- stibnite Sb<sub>2</sub>S<sub>3</sub> [Pnma, #62], Cu<sub>i</sub>: HSE06 shortest Cu–S bond length, q = +3 2.26 Å, shortest Cu–S bond length, q = +1 2.25 Å, shortest Cu–S bond length, q = -1 2.20 Å, shortest Cu–S bond length, q = -3 2.25 Å
- zircon-type ZrSiO<sub>4</sub>, F<sub>O</sub>-P<sub>Si</sub>, charge +1, spin 1/2, about Cs symmetry, nucleus: O with 1 P at 1.54 Å and 2 Zr at 2.27 to 2.28 Å, 1.54 Å from the atom with the most spin: HSE06 (remark: this charge is never the stable one) l = 1 component of the spin population in the atom's PAW sphere 0.064 electrons
- α-cristobalite SiO2(101) with 4.9 single silanols per nm², band of the O-H stretch of weakly hydrogen-bonded OH bonded to Si (the higher in wavenumber of 2 such; one mode per cell) at the reacting site before the step O-HfI3* + NH3 → O-HfI2(NH2)* + HI (earlier: HfI4 binds at O-H and loses I as HI), 1.6 nm² cell: r2SCAN+rVV10 average interatomic distance in the bonds that stretch 0.963 Å, Cartesian harmonic force constant k coupling the two atoms along their bond 49.4 eV/Å², H···O hydrogen-bond length 2.49 Å
- isolated Na adatom on Cl-passivated Si(111) with one Cl per top-layer Si atom: r2SCAN+rVV10 (remark: this method missed its lab check on barriers; may depend on the cell and k-mesh) E<sub>d</sub> (hopping, easiest direction) 0.160 eV
- hydroxylated m-HfO<sub>2</sub>(-111) with terminal and bridging OH coverages of 2.3 and 2.3 nm⁻², C atom (in C10H14IrO4; bonded to 3 H and C; one of 4 alike) of the adsorbed product of the step O-H* + Ir(acac)3 → O-Ir(acac)2* + Hacac, adsorbed at a surface density of 0.76 × 10¹⁴ per cm²: r2SCAN ΔSCF on r2SCAN+rVV10 geometries (remark: its lab check passed, but had no case like this; the product may have lower forms) C 1s core-level binding energy (CLBE, from the surface's pre-adsorption vacuum level, aligned to one measured peak) 290.16 eV
- amorphous InGaZnO<sub>4</sub> with 6.9 OH/nm², band of the symmetric Si-O stretch of O bonded to C and Si (mixed with the O-C stretch of CH2 bonded to C and O; Ga-O stretch of O bonded to Ga and Si; one mode per cell) at the reacting site after the step O-H* + Si(OEt)4 → O-Si(OEt)3* + EtOH, simulation cell of 1.2 nm²: rev-vdW-DF2 (remark: such values missed their lab check in r2SCAN+rVV10; one small patch, and a learned potential made the glass; the product may have lower forms) wave number (harmonic) 682 1/cm
- In-Zn-O in the amorphous phase (In:Zn at. ratio 5:1), nearest metal to an H on metal at interstitial H (charge -1): r2SCAN ΔSCF (remark: not checked against measurements; a learned potential made the glass; some sites include a lasting rearrangement of the glass; most sites probably have a lower form) 1σ of the Zn 2p CLS (N = 5 sites with Zn as that atom) 0.16 eV
- In-Ga-Zn oxide (amorphous, 1:2:1 metal atomic ratio), O atom (bonded to 1 In and 2 Ga; 3.10 Å from the defect) at an O vacancy with one H 3.3 Å away (charge -1; as H on metal; the missing O was bonded to 2 Ga and 1 Zn; the metals nearest to the vacant site are In at 1.5 Å, Ga at 1.8 Å, Zn at 2.1 Å, In at 3.2 Å and Ga at 3.3 Å): r²SCAN (remark: such values missed their lab check; a learned potential made the glass; metals trap two of the electrons, and in HSE06 such forms are almost never as stable as charge +1) nuclear quadrupole coupling constant C_Q of ¹⁷O 4.45 MHz, η<sub>Q</sub> 0.37
- Ga-Zn-O in the amorphous phase (Ga:Zn at. ratio 5:1), Ga atom (with a share of the trapped electrons; neighbours O at 1.89, 1.93 and 2.00 Å; nearest metal Zn at 2.45 Å; 3.59 Å from the defect) at interstitial H (charge -1; as a hydroxyl; nearest metals Ga at 2.3 Å, Ga at 2.6 Å, Ga at 2.7 Å, Zn at 3.0 Å and Ga at 3.2 Å): LAK on r2SCAN geometries (remark: such values missed their lab check; a learned potential made the glass; metals trap two of the electrons; includes a lasting rearrangement of the glass; the sign means little, as η is near 1) C_Q (e²qQ/h) of ⁷¹Ga -28.5 MHz, η<sub>Q</sub> 1
- H2 adsorbed on Al/Sc-terminated Al3Sc(111) precovered with 8.6 CH3 per nm², 1.16 nm² cell: rev-vdW-DF2 (remark: this method missed its lab check on clean surfaces) adsorption energy (negative values indicate binding) -0.07 eV
- MgO, F<sub>O</sub>-V<sub>Mg</sub>, charge +2, spin 3/2, about C2v symmetry, nucleus: Mg with 6 O at 2.00 to 2.25 Å, 2.25 Å from the atom with the most spin, mean of 2 alike: PBEsol on HSE06 geometries (remark: HSE06, which gave the structure, may spread the hole too far) C<sub>Q</sub>(²⁵Mg) 2.61 MHz, ∫(ρ↑ − ρ↓) dV over the atom's Voronoi cell 0.005 electrons
- AlN, Hf<sub>Al</sub>-Hf<sub>Al</sub>, ground-state structure at each charge state q: HSE06 (remark: the spin is unsure; it may have changed its form; not checked against measurements) ΔE<sub>form</sub> (-2% biaxial strain, (001) plane, q = 0) 902 meV
- C_Si defect near the SiO<sub>2</sub>/4H-SiC interface, polar-face model 3, 0.8 Å into the 4H-SiC from interface 1, the Si face, (0001), of 4H-SiC against SiO2, at a site bonded to 3 C + 1 O, Fermi level at the VBM of 4H-SiC, against graphite and Si: r²SCAN (remark: one site in one model; not checked against measurements) formation energy of the +1 charge state 5.66 eV, formation energy of the 0 charge state 5.36 eV, formation energy of the -1 charge state 7.19 eV, formation energy of the -2 charge state 9.84 eV
- bare GaN(10-10), reaction Si2Cl6 → SiCl3* + SiCl3* (dissociative adsorption; SiCl3 = trichlorosilyl), 0.99 nm² cell: HSE06-D3(BJ)//r2SCAN+rVV10 (remark: not checked against measurements) energy change on forming the product from the separated reactants -3.44 eV
- MoN [Pnma, #62], P<sub>i</sub>, competing low-energy geometry, P_N plus the kicked-out N in an off-lattice position, P coordination: 6 Mo + 7 N, d(P–nearest ideal N site) = 0.07 Å: PBEsol on rescaled r2SCAN geometries (remark: not checked against measurements; the small cell strains the interstitial, raising its energy) relative energy E<sub>rel</sub> with respect to the site most favoured by r2SCAN (P with 6 Mo and 7 N neighbours, host N pushed off its lattice site, no zero-point correction) 0.40 eV
- stepwise complex formation reaction [Mg(H<sub>2</sub>O)<sub>6</sub>]²⁺ + Br⁻ ⇌ [MgBr(H<sub>2</sub>O)<sub>5</sub>]⁺ + H<sub>2</sub>O in aqueous medium: r2SCAN-D4/SMD//B3LYP-D4 with 12 explicit outer waters (remark: the same calculation in ωB97M-V/SMD missed its lab check; the method's mean absolute error on like measurements is 2.9 log units) log stability constant (log₁₀ K) at 25 °C -3.5